We ran r2SCAN+rVV10 on a ferroelectric Pca2_1 Hf0.5Zr0.5O2(001) film sandwiched between W(110) electrodes under short-circuit conditions (8 cation planes thick, ordered alloy, bcc W strained to fit the film, abrupt single-domain model, polarization counted from cubic fluorite, with Zr in place of all the outermost cations at its top interface, polarized toward the top interface, at the interface that the polarization points away from) (remark: not checked against measurements) and found that its areal density of contacts from the film's Hf to the electrode's W is 15.1 per nm², its shortest length of contacts from the film's Hf to the electrode's W is 2.95 Å and its mean length of contacts from the film's Hf to the electrode's W is 3.52 Å.